First-principles data

Compound, Space group, Method, L*, a* (CIELAB colour), CIELAB yellow-blue coordinate b*, C*_ab
Ti4PSe5, C2/m, r2SCAN meta-GGA, 69, 0.00, 10, 10
Ti3Mn2Ru, P4/mmm, r2SCAN meta-GGA, 76, 0.00, 0.00, 1
ZrIr2Zn, P4/mmm, r2SCAN meta-GGA, 79, 1, 1, 1
SrCu2P4, Fddd, r2SCAN meta-GGA, 71, -3, 0.00, 3
MoAuAl2, P4/mmm, r2SCAN meta-GGA, 73, 1, 4, 4
Mg2Pt5B, I4mm, r2SCAN meta-GGA, 81, -2, 6, 6
ScFeGa, Imma, r2SCAN meta-GGA, 76, 1, 6, 6
CaInSn2, P4/mmm, r2SCAN meta-GGA, 90, 1, 1, 1
Hf5Ga3S, P63/mcm, r2SCAN meta-GGA, 76, 0.00, 4, 4
Sr2HfZrAs4, P2/m, r2SCAN meta-GGA, 70, 1, 18, 18
ErCoC2, Amm2, r2SCAN meta-GGA, 66, 5, -5, 7
NbPtCu, P-6m2, r2SCAN meta-GGA, 77, 3, -12, 12
Zr3N2S, P63/mmc, r2SCAN meta-GGA, 89, -2, 6, 6
La4NSe2S, P2/m, r2SCAN+rVV10, 43, 30, -8, 31
MgRuSn, Imma, r2SCAN meta-GGA, 70, -3, 6, 6
SrYNiO4, I4mm, r2SCAN+U, 38, 4, -8, 10
LiTb5Sn3, P63/mcm, r2SCAN meta-GGA, 74, 1, 5, 5
La2Cu2P3, C2/m, r2SCAN meta-GGA, 72, -2, 1, 2
Ni3Ga2Al, P4/mmm, r2SCAN meta-GGA, 70, -5, -5, 7
La5CoSi2, Pbam, r2SCAN meta-GGA, 77, -1, -1, 1
Tm2Ni3B6, Cmmm, r2SCAN meta-GGA, 78, 4, 5, 6
Sc2HfRh5Si2, P4/mbm, r2SCAN meta-GGA, 72, 3, 0.00, 3
GdAuPb, F-43m, r2SCAN meta-GGA, 77, 3, 3, 4
Sc6CuAg5, Immm, r2SCAN meta-GGA, 66, 10, -2, 11
GaBi2, P6/mmm, r2SCAN+rVV10, 86, 8, 1, 8
TaBSe, R-3m, r2SCAN+rVV10, 69, 9, -1, 9
YScZr2N4, Imma, r2SCAN meta-GGA, 76, 25, 69, 73
Zr6RhGe2, P-62m, r2SCAN meta-GGA, 78, -3, 3, 4
Ca2NiIr3, R-3m, r2SCAN meta-GGA, 86, 2, 3, 4
SrPd4Bi, F-43m, r2SCAN meta-GGA, 80, 6, 7, 10
Ca2LaZn2In2, R-3m, r2SCAN meta-GGA, 77, 0.00, 7, 7
Ti2Co4Ga3, P-3m1, r2SCAN meta-GGA, 78, -1, -1, 2